Compound; Symmetry; System; Theory; Result
Al₂Pd₂Mg; P3̄m1; (011̄1) facet; DFT (r2SCAN); specific surface energy 1.19 J m-2
Pd2CuIn; Pmmn; -; DFT (r2SCAN); magnetic moment 0.00 Bohr magnetons per atom